When the surface reaction CH$_3$CH$_2$C(O)CHCCHCHCH* + O* ⟶ CH$_3$CHC(O)CHCCHCHCH* + OH* on the Ru(0001) slab is calculated with r2SCAN+rVV10//rev-vdW-DF2 (remark: the same calculation in rev-vdW-DF2 missed its lab check; the barrier may be too low, as DFT didn't follow the whole path), the activation energy E$_a$ (reference: reactants adsorbed separately) is 1.27 eV.
We ran RPBE//rev-vdW-DF2 on the reaction N2H4* + O* → NH2NH* + OH* on Mo(110) precovered with 6.2 O per nm² (1.12 nm² cell) and found that its activation energy E$_a$ (reference: reactants adsorbed separately) is 0.83 eV, its reverse barrier height, E$_b$,rev, from products at infinite separation on the surface is 1.31 eV and its ΔΔE_TS (covered − clean, each vs. gas phase) is 0.75 eV.
When the surface reaction CH$_2$CCHC* + O* ⟶ CHCCHC* + OH* on the Ir(111) slab is calculated with rev-vdW-DF2 (remark: this method missed its lab check; a much lower path may exist), the activation energy E$_a$ (reference: reactants adsorbed separately) is 1.56 eV.